Computed values

cerium oxytelluride (I4/mmm, tetragonal) by DFT-r2SCAN -> electron eff. mass (ab plane) 0.87 m_e, me* along c 3.9 m_e
La1 Mg3 Rh8 (R3m, rhombohedral) by DFT-r2SCAN -> main component Vzz of the EFG tensor at La -0.19 ×10²¹ V/m², η of the EFG at La 0.00, unsigned quadrupole coupling constant (QCC) of La 0.930 MHz, maximum lanthanum nuclear quadrupole resonance (NQR) frequency 0.199 MHz
Ag1 Au1 In2 (Amm2, orthorhombic) by DFT-r2SCAN -> R(450 nm) 81 %, R(550 nm) 81 %, R(633 nm) 80 %, R(650 nm) 80 %
Cu1 Na2 O2 (Immm, orthorhombic) by DFT-r2SCAN -> formation energy -1.2 eV per atom
Ba2ScO3F (P4/nmm) by r2SCAN shifted to the HSE06 gap -> photon energy at which the direct absorption coefficient reaches 1 μm⁻¹ 5.74 eV, computed onset energy in excess of the band gap Eg 0.74 eV, photon energy at which the direct absorption coefficient reaches 10 μm⁻¹ 6.05 eV, optical absorption coefficient for vertical transitions at a wavelength of 589 nm 0.00 per μm, limiting efficiency of a 0.5-micrometre-thick solar cell based on the direct absorption spectrum 0.0 %
Mg2 P1 Pd8 (P4/mmm, tetragonal) by DFT-r2SCAN -> formation energy -0.6 eV per atom
Eu1 O8 Rb1 W2 (C2/c, monoclinic) by DFT-r2SCAN -> max. atomic-sphere spin moment ms 5.94 μB
Cu4 Hf3 Sn4 (I-42m, tetragonal) by DFT-r2SCAN -> interband part of Im ε(ω) at a photon energy of 0.5 eV 0.18, interband part of Im ε(ω) at a photon energy of 0.75 eV 5.5, interband part of Im ε(ω) at a photon energy of 1 eV 17, interband part of Im ε(ω) at a photon energy of 1.25 eV 25, interband part of Im ε(ω) at a photon energy of 1.5 eV 29, interband part of Im ε(ω) at a photon energy of 2 eV 22
Al4 Au3 La2 Si1 (P-4m2, tetragonal) by DFT-r2SCAN -> DOS at EF with SOC 0.37 per eV per atom
As2 Co1 Ni1 S2 (P2_1, monoclinic) by DFT-r2SCAN -> PDOS(EF) of nickel 3d orbitals per eV per atom of Ni 0.26, PDOS(EF) of cobalt 3d orbitals per eV per atom of Co 0.31, PDOS(EF) of arsenic 4s orbitals per eV per atom of As 0.035, PDOS(EF) of arsenic 4p orbitals per eV per atom of As 0.11, PDOS(EF) of sulfur 3p orbitals per eV per atom of S 0.16
RbCeRhS3 (P21/m) by DFT-HSE06 -> size of the largest magnetic moment inside any cerium atomic sphere 0.72 μB, size of the largest magnetic moment inside any rhodium atomic sphere 0.55 μB, size of the largest magnetic moment inside any sulfur atomic sphere 0.11 μB
Cl6 Cr1 K1 Sr1 (P-31c, trigonal) by r2SCAN+U+rVV10 -> effective density of states at the valence band edge at 300 K 8.2e+20 cm⁻³, E(VB) − E(VB−1) in the spin channel of the valence-band maximum 0.00 eV, separation of the valence-band edges of the two spin channels 0.19 eV